Calculated properties

| Crystal | Space group | System | Functional | Remark | Result |
|---|---|---|---|---|---|
| 4H-silicon carbide | - | fluorine-carbon pair (F_C–C_Si), 4H polytype, charge +3, on the Si site with 4 C at 1.88 to 1.89 Å and the C site with 4 Si at 1.88 to 1.90 Å, atom: F with 3 Si at 1.93 to 2.30 Å, part of the defect | HSE06 ΔSCF on r²SCAN geometries | such values missed their lab check, which had only other elements | F 1s core-level binding energy shift relative to substitutional F on the C site in charge state +1 0.91 eV |
| clean monoclinic HfO2(-111) slab | - | F atom (bonded to 2 Hf of the surface) of reacted F2 (split into 2 × F (on Hf)), coverage 0.76 per nm² | r²SCAN ΔSCF on r²SCAN+rVV10 geometries | not checked against measurements; other products may be lower | F 1s CLS vs. F-bonded F in gas-phase F2 -6.87 eV; initial-state (IS) contribution to the F 1s core-electron binding energy (CEBE) shift from F bound to another F atom in gaseous F2 -3.78 eV; final-state relaxation contribution to the F 1s chemical shift referenced to F bonded to F in the free F2 molecule -3.09 eV |
| Si(100)-(2×1) with every dimer capped by one OH and one H, the OH groups aligned on one side of the row | - | F atom (bonded to Si of the surface; one of 2 alike) of reacted F2 (split into 2 × F (on Si)), coverage 0.85 per nm² | HSE06 ΔSCF on r²SCAN+rVV10 geometries | not checked against measurements; other products may be lower | F 1s CLS vs. F-bonded F in gas-phase F2 -6.74 eV |
| bare α-Al2O3(0001) | - | F atom (bonded to Si, and to Al of the surface; F-Si 1.89 Å, F-surface Al 1.76 Å) of intact adsorbed SiF4, coverage 0.73 per nm² | PBEsol ΔSCF on r²SCAN+rVV10 geometries | not checked against measurements; partly dissociated, with a bond stretched by over 18%; a bond of the surface opens | F 1s XPS chemical shift referenced to the F atom bonded to Si in the free SiF4 molecule -2.43 eV |
| α-quartz silicon dioxide | - | vacancy-fluorine pair (V_O–F_O), charge -1, atom: F with 1 Si at 1.72 Å, part of the defect | PBEsol ΔSCF on r²SCAN geometries | such values missed their lab check, which had only other elements | F 1s core-level binding energy shift relative to substitutional F on the O site in charge state +1 -6.94 eV |
| bare, unpassivated (110) NiAl | - | F atom (in C4F4; bonded to C; F-C 1.31 Å; one of 2 alike) of reacted hexafluorobutadiene (split into 2 × F (on Al) and C4F4 (on Al and Ni)), coverage 1.08 per nm² | r²SCAN ΔSCF on r²SCAN+rVV10 geometries | not checked against measurements; other products may be lower | F 1s binding energy plus the adsorbate-free surface's work function, minus the 1s binding energy of F bonded to C in gaseous C4F6 at 1.31 Å from its heavy neighbor -2.53 eV; initial-state part of the F 1s shift (relative to F bonded to C in gaseous C4F6, 1.31 Å from its heavy neighbour, after adding the adsorbate-free surface's work function) -0.16 eV; final-state (screening) part of the F 1s shift (relative to F bonded to C in gaseous C4F6, 1.31 Å from its heavy neighbour, after adding the adsorbate-free surface's work function) -2.37 eV |
| bare C54-TiSi2(001) | - | F atom (bonded to Si of the surface) of reacted NF3 (split into N (on Si and Ti), F (on Si) and 2 × F (on Ti)), coverage 0.64 per nm² | RPBE ΔSCF on r²SCAN+rVV10 geometries | not checked against measurements; the thin slab distorts; the surface is metastable, as it has a lower form; other products may be lower | F 1s CLS vs. N-bonded F in gas-phase NF3 (WF of the adsorbate-free surface added) -5.57 eV |
| NH2/NH-terminated β-Si3N4(0001) with 6.0 NH2 nm⁻² and 6.0 NH nm⁻² | - | F atom (in F4H2MoN; bonded to Mo) of the adsorbed product of the step N-MoF5* + NH3 → N-MoF4(NH2)* + HF (earlier: MoF6 binds at N-H and loses F as HF), coverage 0.67 per nm² | r²SCAN ΔSCF on r²SCAN+rVV10 geometries | not checked against measurements; the product may have lower forms; less sure, as electrons probably drifted into a level that the hole pulls down | F 1s XPS chemical shift referenced to the F atom bonded to Mo in the free MoF6 molecule -6.20 eV; final-state contribution to the F 1s core-level shift relative to F bonded to Mo in gas-phase MoF6 -1.11 eV |
| magnesia (MgO) | Fm-3m, cubic | vacancy-fluorine pair (V_Mg–F_O), charge -1, atom: F with 5 Mg at 2.06 to 2.18 Å, part of the defect | PBEsol ΔSCF on r²SCAN geometries | such values missed their lab check, which had only other elements | F 1s core-level binding energy shift relative to substitutional F on the O site in charge state +1 -1.21 eV |
| uncovered (0001) face of ruthenium | - | F atom (in F5Mo; bonded to Mo) of the adsorbed product of the step MoF6 → MoF5* + F*, coverage 0.99 per nm² | r²SCAN ΔSCF on r²SCAN+rVV10 geometries | not checked against measurements; the product may have lower forms | F 1s CLS vs. Mo-bonded F in gas-phase MoF6 (WF of the adsorbate-free surface added) -4.23 eV; F 1s CLS in the initial-state approximation, relative to F bonded to Mo in gas-phase MoF6, after addition of the adsorbate-free slab's work function -1.67 eV; F 1s core-level shift minus its initial-state part, both relative to F bonded to Mo in gas-phase MoF6 and with the adsorbate-free surface work function added -2.56 eV |
| bare a-InGaZnO4 | - | F atom (bonded to Mo, and to Ga of the surface) of intact adsorbed MoF6, coverage 0.86 per nm² | PBEsol ΔSCF on r²SCAN+rVV10 geometries | not checked against measurements; one small patch, and a learned potential made the glass; partly dissociated, with a bond stretched by over 18%; a bond of the surface opens | F 1s XPS chemical shift referenced to the F atom bonded to Mo in the free MoF6 molecule -1.87 eV |
| bare, unpassivated (110) RuAl | - | F atom (in F5Mo; bonded to Mo, and to Al of the surface; F-Mo 2.20 Å, F-surface Al 1.83 Å; one of 2 alike) of reacted MoF6 (split into F5Mo (on Al and Ru) and F (on Al and Ru)), coverage 1.00 per nm² | RPBE ΔSCF on r²SCAN+rVV10 geometries | not checked against measurements; other products may be lower | F 1s CLS vs. Mo-bonded F in gas-phase MoF6 (WF of the adsorbate-free surface added) -3.90 eV |
| clean monoclinic ZrO2(-111) slab | - | F atom (bonded to C, and to Zr of the surface) of intact adsorbed hexafluoroacetylacetone (enol), coverage 0.75 per nm² | r²SCAN ΔSCF on r²SCAN+rVV10 geometries | not checked against measurements; at best metastable, as a reacted form is lower | chemical shift ΔEb of the F 1s photoelectron line against C-bonded F (1.35 Å from its heavy-atom neighbour) in hexafluoroacetylacetone vapour -1.66 eV; initial-state part of the F 1s shift (relative to F bonded to C in gaseous Hhfac, 1.35 Å from its heavy neighbour) 0.09 eV; final-state (screening) part of the F 1s shift (relative to F bonded to C in gaseous Hhfac, 1.35 Å from its heavy neighbour) -1.75 eV |
| uncovered (111) face of copper | - | F atom (in F3Ge; bonded to Ge) of reacted GeF4 (split into F3Ge (on Cu) and F (on Cu)), coverage 1.14 per nm² | RPBE ΔSCF on r²SCAN+rVV10 geometries | not checked against measurements; other products may be lower | F 1s CLS vs. Ge-bonded F in gas-phase GeF4 (WF of the adsorbate-free surface added) -4.77 eV |
| O-covered Mo(110) (0.50 ML, threefold sites, 2×1) | - | F atom (bonded to C; one of 3 alike) of intact adsorbed hexafluorobutadiene, coverage 0.89 per nm² | r²SCAN ΔSCF on r²SCAN+rVV10 geometries | not checked against measurements; a bond of the surface opens | F 1s binding energy plus the adsorbate-free surface's work function, minus the 1s binding energy of F bonded to C in gaseous C4F6 at 1.31 Å from its heavy neighbor -3.70 eV; initial-state part of the F 1s shift (relative to F bonded to C in gaseous C4F6, 1.31 Å from its heavy neighbour, after adding the adsorbate-free surface's work function) -0.89 eV; final-state (screening) part of the F 1s shift (relative to F bonded to C in gaseous C4F6, 1.31 Å from its heavy neighbour, after adding the adsorbate-free surface's work function) -2.81 eV |
| bare, unpassivated (100) TiN | - | F atom (in C5H2F5O2; bonded to C, and to Ti of the surface) of reacted hexafluoroacetylacetone (enol) (split into C5H2F5O2 (on Ti) and F (on Ti)), coverage 0.86 per nm² | RPBE ΔSCF on r²SCAN+rVV10 geometries | not checked against measurements; other products may be lower | core-level F 1s binding-energy shift (relative to F bonded to C in gaseous Hhfac, 1.35 Å from its heavy neighbour, after adding the adsorbate-free surface's work function) -3.74 eV |
| clean β-Ga2O3(010) surface | - | F atom (in C5HF6O2; bonded to C; F-C 1.35 Å; one of 3 alike) of reacted hexafluoroacetylacetone (enol) (split into C5HF6O2 (on Ga and O) and H (on O)), coverage 0.73 per nm² | r²SCAN ΔSCF on r²SCAN+rVV10 geometries | not checked against measurements; the surface is metastable, as it has a lower form; other products may be lower | chemical shift ΔEb of the F 1s photoelectron line against C-bonded F (1.35 Å from its heavy-atom neighbour) in hexafluoroacetylacetone vapour -1.11 eV; initial-state part of the F 1s shift (relative to F bonded to C in gaseous Hhfac, 1.35 Å from its heavy neighbour) -0.15 eV; final-state (screening) part of the F 1s shift (relative to F bonded to C in gaseous Hhfac, 1.35 Å from its heavy neighbour) -0.96 eV |
| TaN(100) (cubic, clean, distorted) | - | F atom (in C4F2; bonded to C; one of 2 alike) of reacted hexafluorobutadiene (split into C4F2 (on N and Ta) and 4 × F (on Ta)), coverage 0.65 per nm² | PBEsol ΔSCF on r²SCAN+rVV10 geometries | not checked against measurements; the thin slab distorts; the surface is metastable, as it has a lower form; the slab is probably too thin, so it may be 0.4 eV off; other products may be lower | F 1s binding energy plus the adsorbate-free surface's work function, minus the 1s binding energy of F bonded to C in gaseous C4F6 at 1.35 Å from its heavy neighbor -3.75 eV |
| bare, unpassivated (10-10) AlN | - | F atom (bonded to Al of the surface; F-surface Al 1.69 Å; one of 2 alike) of reacted SF6 (split into F3S (on N) and 3 × F (on Al)), coverage 1.08 per nm² | r²SCAN ΔSCF on r²SCAN+rVV10 geometries | not checked against measurements; other products may be lower | F 1s XPS chemical shift referenced to the F atom bonded to S in the free SF6 molecule -5.10 eV; initial-state part of BE(F 1s) − BE(1s of S-bonded F in SF6 gas) -3.50 eV; final-state contribution to the F 1s core-level shift relative to F bonded to S in gas-phase SF6 -1.60 eV |
| Si0.5Ge0.5(100)-(2×1), with one H on each dimer atom | - | F atom (bonded to Ge of the surface) of reacted XeF2 (split into Xe (with no bond to the surface), F (on Si) and F (on Ge)), coverage 0.82 per nm² | HSE06 ΔSCF on r²SCAN+rVV10 geometries | not checked against measurements; one random arrangement of the alloy; other products may be lower | F 1s XPS chemical shift referenced to the F atom bonded to Xe in the free XeF2 molecule -2.45 eV |
| α-gallium(III) nitride | - | fluorine-germanium pair (F_i–Ge_Ga), charge 0, atom: F with 1 Ge at 1.95 Å, 2 Ga at 1.99 Å and 6 N at 2.28 to 2.42 Å, part of the defect | r²SCAN ΔSCF | such values missed their lab check, which had only other elements | F 1s core-level binding energy shift relative to substitutional F on the N site in charge state +2 -2.75 eV; F 1s BE shift due to initial-state effects, relative to the F-on-N defect at q = +2 -3.32 eV; final-state screening term in ΔEB(F 1s) relative to F_N(q = +2) 0.57 eV |
| cubic Y2O3 | Ia-3 | F on O's site next to a vacancy of Y, charge -2, on the Y site with 6 O at 2.28 Å, atom: F with 3 Y at 2.26 to 2.40 Å and 2 O at 2.79 to 2.81 Å, part of the defect | r²SCAN ΔSCF | such values missed their lab check, which had only other elements | F 1s core-level binding energy shift relative to substitutional F on the O site in charge state +1 -1.39 eV; F 1s BE shift due to initial-state effects, relative to the F-on-O defect at q = +1 -1.47 eV; final-state screening term in ΔEB(F 1s) relative to F_O(q = +1) 0.08 eV |
| uncovered (110) face of tungsten | - | F atom (bonded to 3 W of the surface; one of 2 alike) of reacted SF6 (split into FS (on W) and 5 × F (on W)), coverage 0.88 per nm² | PBEsol ΔSCF on r²SCAN+rVV10 geometries | not checked against measurements; other products may be lower | F 1s CLS vs. S-bonded F in gas-phase SF6 (WF of the adsorbate-free surface added) -5.15 eV |